Calculated properties

La2Al2Pb3Ge [P3m1], -1.6% uniaxial strain along [11-20] / GGA-PBEsol / volume: 27.4 Å³/atom
Cs2GeClBr3 [Immm], -2% biaxial strain in the (001) plane / r²SCAN / volume: 36.4 Å³/atom